Calculated properties

We ran one-shot HSE06 on r2SCAN+rVV10 orbitals and geometries on a free-standing (-111) film of 6 cation layers cut from monoclinic (P21/c) Hf0.5Zr0.5O2 (Hf and Zr in alternate planes, bare, doped with 2 Dy for Hf and 1 O vacancy per 44 Å² cell, dopants in the second cation layer) (remark: the same calculation in r2SCAN+rVV10 missed its lab check; includes a move of the O vacancy to the surface) and found that its segregation energy from the film's middle (negative if favorable) is -0.456 eV per Dy.
We ran r2SCAN on r2SCAN+rVV10 geometries on an unsupported (001) nanosheet comprising 6 cationic layers of orthorhombic Pca21-ZrO₂ (c-axis polarization, 1×2 cell (53 Å²) containing 1 O vacancy and 2 Dy in place of Zr, the dopants in the outermost cation plane on the P+ side, with 2 OH⁻ adsorbed on P+ and 2 H⁺ on P−) (remark: the same calculation in r2SCAN+rVV10 missed its lab check; includes a lasting rearrangement of the host; the doped film is only metastable with the dopants in the middle; includes a rearrangement of a face with the dopants in the middle) and found that its segregation energy from the film's middle (negative if favorable) is -0.113 eV per Dy.